The reaction GeH4 → GeH3* + H* on bare Si(100), with buckled dimers (p(2×2)) (1.18 nm² cell) was studied in rev-vdW-DF2//r²SCAN+rVV10 (remark: not checked against measurements), where its energy of the adsorbed products relative to the separated reactants equals -2.14 eV.
the activated complex in the gas-phase addition reaction between OsO4 and CH4 that gives OsO2(CH3O)(OH) (S = 0 pathway) was studied in ωB97X-D3(BJ), where its magnitude of ν_imag equals 1350 cm^-1, its r_Os–C (extra reactant–reactant bond) equals 3.27 Å, its Mayer bond index of the additional Os–C bond joining the two reactants equals 0.21 and its sum of Hirshfeld charges on the atoms of the first reactant equals -0.17 e.
Within ωB97M-V without VV10//ωB97X-D3(BJ), gaseous IrCp(CO)(PH3) (name: carbonyl(cyclopentadienyl)(phosphine)iridium) is found to have a permanent electric dipole moment of 2.92 D.
Within ωB97M-V//ωB97X-D3(BJ), gaseous BH2(AsH3) (name: (arsine)dihydridoboron) (remark: not checked against measurements) is found to have an E(neutral) − E(anion) at the rearranged anion geometry of 3.24 eV.